First-principles data

When Ti self-diffusion in bulk hcp Ti is calculated with r²SCAN (remark: this method missed its lab check; not relaxed in its magnetic state), the migration barrier of the Ti vacancy is 0.56 eV.